When the (10$\bar{1}$0) surface of NiAs-type BaO in P6$_3$/mmc, No. 194 (outermost layer Ba, subsurface 2 O, from the bulk band edges) is calculated with HSE06 hybrid DFT, the CBM depth below vacuum is -1.46 eV. In the lab, BaO (Fm-3m) shows an electron affinity of 1 eV (single crystal, approximate value, optical).

We ran r2SCAN+rVV10 on La$_4$Se$_3$ in R$\bar{3}$m, No. 166 and found that its shortest La–Se bond length is 3.01 angstrom.

We ran r2SCAN with HSE06 band edges on Mg on Ga's site in SrGaTaO5 in C2/c and found that its (0/-) defect level above the top of the valence band is 1.15 eV and its (0/-) defect level below the bottom of the conduction band is 4.08 eV.

We ran HSE06 hybrid DFT on a platinum-on-silicon substitution in beta-N$_4$Si$_3$ and found that its emission bandwidth at 300 K for hole capture by a center of charge -2 is 0.64 eV.